First-principles data

Q: What does r²SCAN give for SrCu4Zn2 (space group P21/c)?
A: The mean atomic volume is 15.8 Å³/atom.

Task: estimate the r²SCAN result for BaSrZn2O4 (space group Amm2).
Answer: G 47 GPa and Young's modulus E 122 GPa

Task: estimate the G₀W₀@r2SCAN result for CsCuZnTiSe4 (space group Pc) (start: r²SCAN).
Answer: minimum direct G0W0 band gap (r2SCAN starting point) 3.03 eV and direct QP gap minus fundamental QP gap (G_0W_0 from r2SCAN) 0.18 eV

Q: What does r²SCAN give for CaHg2O2 (space group R-3m)?
A: The formation energy from the elements is -1.50 eV/atom.